First-principles data

- Ga substituting for Ru in amorphous Ru₅₀Zr₅₀, averaged over sites: RPBE on r2SCAN geometries (remark: not checked against measurements; a learned potential made the glass; some hops differ from the host atom's; sites were chosen for an easy hop of the host's atom) binding energy to a neighbouring Ru vacancy (positive if they attract) -0.08 eV
- Zn substituting for Ru in amorphous Ru₅₀Ti₅₀, averaged over sites: PBEsol on r2SCAN geometries (remark: not checked against measurements; a learned potential made the glass; sites were chosen for an easy hop of the host's atom) binding energy to a neighbouring Ru vacancy (positive if they attract) -0.14 eV, barrier to hop into a neighbouring Ru vacancy 0.38 eV